Computed values

formula  case  theory  remark  core-level O 1s binding energy (from the vacuum level of the adsorbate-free surface, calibrated to one measured line) [eV]  core-level O 1s binding-energy shift (relative to the substrate's own line) [eV]
fluorinated m-HfO2(001) with 7.6 bridging F/nm²  O atom (bonded to C, and to Hf of the surface) of intact adsorbed HCOOH, coverage 0.95 per nm²  HSE06 ΔSCF on r2SCAN+rVV10 geometries  its lab check passed, but had no case like this; one of several forms of this termination; the surface is metastable, as it has a lower form  538.69  2.21